## Ti3GaB4 (space group Pmmm, no. 47)
DFT-PBEsol results
cell volume per atom: 10.0 A^3/atom

## epsilon-InSe (space group P-6m2), +1.6% uniaxial strain along [0001]
r2SCAN+D3(BJ) results
cell volume per atom: 29.9 A^3/atom

## Cd4Hg2S3Te3 (space group Cm)
Stillinger-Weber (force field) results
cell volume per atom: 29.1 A^3/atom

## Cs2K2OAt2 (space group I4/mmm, no. 139)
PBE0 results
cell volume per atom: 43.0 A^3/atom